Computed values

PBEsol gives WGe4C5 (space group R3m) a density of states N(E) averaged over approximately EF ± 0.2 eV of 0.140 states/eV per atom.
As measured, Mo2N (phase not stated) has a formation enthalpy of -19.5 kcal/mol (298 K). r2SCAN gives Mo2N (space group P42/mnm) a formation energy per atom of -0.24 eV atom⁻¹.
HSE06 gives Hf3Mn2Ag (space group P4/mmm) an average volume per atom of 17.2 Å3/atom.
PBEsol+DMFT predicts that Sc2Ti6N (space group Fm-3m) has a calculated energy band gap of 0.00 eV.
r2SCAN predicts that Ta3MnO8 (space group Cm) (remark: not the ground state) has an avg. 1NN shell distance (Ta site) of 1.994 Å.
PBEsol gives β-berlinite (AlPO4) (+1% biaxial strain in the (0001) plane) (remark: doubtful) a reciprocal of the direction-averaged inverse hole effective mass of 2.832 m0.
HSE06 predicts that ordered Sn0.5Si0.375Ge0.125 (space group P3m1) (+1.5% biaxial strain in the (0001) plane) has an average volume per atom of 28.0 Å3/atom.
WC gives FeIrPt6 (space group I4/mmm) a density of states N(E) averaged over approximately EF ± 0.2 eV of 0.893 states/eV per atom, a spin polarization near the Fermi level of 9.68 % and a largest on-site spin moment of 3.158 μB.
GW (G0W0@r2SCAN) gives ordered In0.25Sc0.75N (space group R3m) a calculated minimum vertical band gap of 2.656 eV.
Experimentally, WO3 (P21/c) has a band gap of 2.7 eV (n-type). HSE06 gives β-WO3 (space group Pbcn) a calculated energy band gap of 2.84 eV.
HLE16 predicts that ScNbO4 (space group Cmmm) (+0.8% uniaxial strain along [100]) has a reciprocal of the direction-averaged inverse hole effective mass of 2.789 m0.
HSE06 predicts that W2Co2NiRh (space group C2) (-1.6% biaxial strain in the (001) plane) has a density of states N(E) averaged over approximately EF ± 0.2 eV of 0.534 states/eV per atom, a strain energy of 12.18 meV/atom and a mean in-plane stress (negative in compression) of -10.10 GPa.
PBEsol predicts that Pt8Li (space group I4/mmm) has a formation energy per atom of -0.17 eV atom⁻¹.
SevenNet-0 (machine-learned potential) predicts that LiTaTe2 (space group P63/mmc) has a lowest optical-branch frequency at the BZ center (negative for an imaginary mode) of 25.85 cm⁻¹.
r2SCAN predicts that CsScZnF6 (space group P312) has a calculated energy band gap of 6.24 eV.
rev-vdW-DF2 gives Nb2MoS4Se2 (space group P-6m2) a formation energy per atom of -1.03 eV atom⁻¹.
SevenNet-0+D3(BJ) (machine-learned potential) predicts that CAsF5N2OS2 (space group P21/c) has a formation energy per atom of -1.11 eV atom⁻¹.
r2SCAN gives Nb2Re7 (space group P-3m1) a density of states N(E) averaged over approximately EF ± 0.2 eV of 0.750 states/eV per atom.
PBEsol predicts that LiScSn2O6 (space group R3) has a lowest optical-branch frequency at the BZ center (negative for an imaginary mode) of 167.1 cm⁻¹, a mean electronic dielectric constant ε∞ of 4.456, a long-wavelength index of refraction (isotropic average) of 2.111 and a Δn (ne − no) of -0.042.
SevenNet-l3i5 (machine-learned potential) predicts that YCuSn2S4 (space group P2/m) (remark: without LO-TO splitting) has a highest-frequency Γ mode without LO–TO splitting of 292 cm⁻¹.
HSE06 predicts that Co4NiPt4Cu (space group Cm) has a calculated energy band gap of 0.00 eV.
PBEsol gives SrMgO2 (space group Cmcm) a formation energy per atom of -2.68 eV atom⁻¹.
LDA gives Ta2WAl (space group P4/mmm) an elastic stiffness constant C13 of 162.7 GPa, an elastic stiffness constant C33 of 323.2 GPa, an elastic stiffness constant C44 of 109.9 GPa, a Voigt-Reuss-Hill Poisson ratio ν_VRH of 0.316, a longitudinal wave speed cL in a polycrystal of 4.803 km/s and a shear sound speed (polycrystalline) of 2.492 km/s.
rev-vdW-DF2 gives Sc2Se3 (space group Pnma) an extinction coefficient at 193 nm of 1.766.